{"formula": "Ag₃Au", "sg": "C2/m", "case": "neutral Vac_Ag defect (next to 9 Ag and 3 Au), supercell size: 36 atoms, chemical potential limit: Ag-rich", "xc": "r²SCAN+SOC", "remark": "doubtful: it includes the strain energy of another functional's geometry", "E_f [eV]": 0.79}
{"formula": "AuIn₂NiPd", "sg": "P3m1", "case": "(112̄0) face, d_slab = 4.3 Å", "xc": "r2SCAN meta-GGA", "remark": "doubtful", "electronic density of states near the Fermi level (within about 0.2 eV) [states/eV per atom]": 0.580}
{"formula": "vanadyl molybdate", "sg": "Cm", "xc": "r2SCAN meta-GGA", "cell parameter a [angstrom]": 9.373, "length of lattice vector b [angstrom]": 3.724, "unit-cell edge length c [angstrom]": 6.383}
{"formula": "AsDyORu", "sg": "P4/nmm", "xc": "PBEsol+SOC", "calculated energy gap [eV]": 0.00}
{"formula": "BaSr3S4", "sg": "P4/mmm", "case": "neutral S vacancy (next to 6 Sr), 32-atom cell, from the pure elements", "xc": "MACE-MPA-0+D3(BJ) (machine-learned potential)", "E_f [eV]": 5.07}
{"formula": "BN", "sg": "F-43m", "case": "Pb substituting for B, 1 in 27", "xc": "r2SCAN meta-GGA", "total spin moment ms of the cell [Bohr magnetons]": 0.999, "largest single-site spin moment (m_max) [Bohr magnetons]": 0.152}
{"formula": "Ca₅Mg", "sg": "P4/mmm", "case": "(110) face, d_slab = 8.4 Å", "xc": "DFT-LDA", "surface formation energy [J m⁻²]": 0.56}
{"formula": "TaCo5", "sg": "Cmmm", "case": "(100) surface, 5.3 Å film", "xc": "r²SCAN+rVV10", "surface formation energy [J m⁻²]": 2.98}
{"formula": "Cd₅HgS₄Te₂", "sg": "P1", "case": "neutral Vac_S defect (site 4 of 4), 24-atom supercell, elemental reference states", "xc": "HSE06 hybrid DFT", "E_f [eV]": 1.56}
{"formula": "Sc5Ir4Ga", "sg": "P4/mmm", "case": "(110) surface, 9.1 Å film", "xc": "DFT (PBEsol)", "electron work function [eV]": 4.08}
{"formula": "Al₅HfRh₂", "sg": "I4/mmm", "case": "(100) face, d_slab = 4.1 Å", "xc": "r2SCAN meta-GGA", "electron work function [eV]": 4.35}
{"formula": "Mo₂NbTaW₄", "sg": "P4̄m2", "xc": "DFT (PBEsol)", "formation enthalpy [eV atom⁻¹]": -0.10}
{"formula": "MgNb₂Rh₃", "sg": "P4/mmm", "case": "(110) face, d_slab = 8.3 Å", "xc": "HISS", "electron work function [eV]": 4.46}
{"formula": "V11Fe", "sg": "Immm", "xc": "r2SCAN meta-GGA", "cell parameter a [angstrom]": 4.202, "length of lattice vector b [angstrom]": 5.921, "unit-cell edge length c [angstrom]": 12.43, "ρ [g/cm³]": 6.617, "average nearest-neighbor distance [angstrom]": 2.524, "shortest interatomic distance d_min [angstrom]": 2.499}
{"formula": "AlAs₄In₄P", "sg": "I4̄m2", "case": "Si_As defect (next to 2 Al and 2 In), 1-in-12 replacement", "xc": "r2SCAN meta-GGA", "substitution energy [eV]": 2.08}
{"formula": "ordered Zr₀.₂₅Ti₀.₇₅Te₂", "sg": "R3̄m", "case": "sheet, 3-layer", "xc": "rVV10", "electron work function [eV]": 5.03}